DFT results

CaO<sub>2</sub>Se [P1, triclinic], element: Se by r²SCAN -> average screening contribution to the Se 3d5/2 shift 1.25 eV